Calculated properties

Ga_Ge (site 1 of 2) in Y8AuGe5 (space group I-4) (1/10 substitution) was studied in r²SCAN, where its substitution energy E_sub equals 1.13 eV.
Hg_In in Cu3In (space group P6_3/mmc) (1/6 substitution) was studied in SG4, where its substitution energy E_sub equals 0.38 eV.
Within MACE-MPA-0 (machine-learned potential), C substituting for O in antiperovskite Ca3SnO (space group Pm-3m) (1 in 8) is found to have a substitution energy E_sub of 7.25 eV.
Mo substituting for Zr (site 2 of 2) in Hf4Zr3N8 (space group C2/m) (1 in 6) was studied in N12 (remark: doubtful: it includes the strain energy of another functional's geometry), where its substitution energy E_sub equals 3.16 eV.
Within r²SCAN+SOC, Hf_Nb (site 1 of 3) in TiNb7 (space group I4/mmm) (1/28 substitution) is found to have a substitution energy E_sub of 0.32 eV.
Within PET-OMat-S (machine-learned potential), Bi_Sn in Ni6SnSe2 (space group Cm) (1/4 substitution) is found to have a substitution energy E_sub of 1.48 eV.
Within r²SCAN+rVV10+SOC, Ba substituting for La (next to 4 Ga and 10 La) in La8FeGa2 (space group P-1) (1 in 24) (remark: doubtful: it includes the strain energy of another functional's geometry) is found to have a substitution energy E_sub of 0.41 eV.
Ir_Cd in ilmenite cadmium metastannate (space group R-3) (1/8 substitution) was studied in MS-PBEl (remark: doubtful: it includes the strain energy of another functional's geometry), where its substitution energy E_sub equals 4.10 eV.
Within HSE, Zn_Al (next to 6 Cu) in TiCu7Al5 (space group C2) (1/10 substitution) is found to have a substitution energy E_sub of 0.56 eV.
Within GGA-PBEsol, Zn substituting for In (site 1 of 2) in ThIn2PbTe4 (space group P2/m) (1 in 8) is found to have a substitution energy E_sub of 1.10 eV.
Within optB88-vdW, Mo substituting for P in Ag3PSe4 (space group P-43n) (1 in 4) (remark: doubtful: it includes the strain energy of another functional's geometry) is found to have a substitution energy E_sub of -0.14 eV.
Cr_Pt in fluorite-type PtSn2 (1/8 substitution) was studied in r²SCAN, where its substitution energy E_sub equals 1.71 eV.
Within GGA-PBEsol, Sb substituting for S in WMoSSe3 (space group Pmm2) (1 in 8) (remark: doubtful: it includes the strain energy of another functional's geometry) is found to have a substitution energy E_sub of 2.64 eV.
In substituting for Cu in Pt2CuAl (space group P4/mmm) (1 in 8) was studied in rev-vdW-DF2 (remark: doubtful: it includes the strain energy of another functional's geometry), where its substitution energy E_sub equals 0.52 eV.
Within vdW-DF2, N substituting for As (next to 2 B) in In2GaBAs4 (space group Pmm2) (1 in 16) (remark: doubtful: it includes the strain energy of another functional's geometry) is found to have a substitution energy E_sub of -1.43 eV.
Mo_Al in scandium aluminate perovskite (1/8 substitution) was studied in HSE, where its substitution energy E_sub equals 4.72 eV.
Sn_Al (site 9 of 9) in InAl9Sb10 (space group P1) (1/18 substitution) was studied in rVV10 (remark: doubtful: it includes the strain energy of another functional's geometry), where its substitution energy E_sub equals 1.06 eV.
Sn_In (site 2 of 3) in BiIn3Se6 (space group P2_1/m) (1/12 substitution) was studied in r²SCAN+rVV10 (remark: doubtful: it includes the strain energy of another functional's geometry), where its substitution energy E_sub equals 0.97 eV.
Within PET-OMat-S (machine-learned potential), Co_Ni in MgTiNi2Sb2 (space group I-42d) (1/8 substitution) is found to have a substitution energy E_sub of 0.20 eV.
Within GGA-PBEsol, Si_Al (site 1 of 2) in Ga4Al3Sb7 (space group P1) (1/6 substitution) (remark: doubtful) is found to have a substitution energy E_sub of 1.25 eV.
Within r²SCAN+rVV10, Re_W in strontium tungstate (SrWO4) (space group C2/c) (1/4 substitution) is found to have a substitution energy E_sub of 3.19 eV.
Within PET-OMAD-S (machine-learned potential), Ge_Si in Nb4SiC2P (space group P-6m2) (1/4 substitution) is found to have a substitution energy E_sub of 0.03 eV.
Sb substituting for Se (site 1 of 2) in a sheet of ReSeTe (1 in 12) was studied in r²SCAN+SOC (remark: doubtful: it includes the strain energy of another functional's geometry), where its substitution energy E_sub equals 1.47 eV.
Within PET-OMat-S (machine-learned potential), Ni substituting for Co in SrCo2C2 (space group I4/mmm) (1 in 10) is found to have a substitution energy E_sub of 0.57 eV.